monoclinic hafnium oxide, lutetium-on-hafnium substitution, charge +1, spin 1, about C1 symmetry, nucleus: Hf with 7 O at 2.05 to 2.19 Å, 3.84 Å from the atom with the most spin | PBEsol on HSE06 geometries (remark: a lower, rearranged state exists) | Voronoi spin population of the atom -0.012 electrons
4H-silicon carbide, vanadium-on-silicon substitution neighboring interstitial hydrogen, 4H polytype, charge +1, spin 1/2, on the quasi-cubic site of Si, about C1 symmetry, nucleus: V with 1 H at 1.85 Å, 4 C at 1.89 to 2.19 Å and 3 Si at 2.55 to 2.62 Å, part of the defect and with the most spin | HSE06 hybrid DFT | Voronoi spin population of the atom 0.948 electrons | s contribution to the site's PAW-sphere spin magnetisation 0.007 electrons | N_p↑ − N_p↓ in the atom's PAW sphere 0.001 electrons | d-orbital spin population in the atom's PAW sphere 0.939 electrons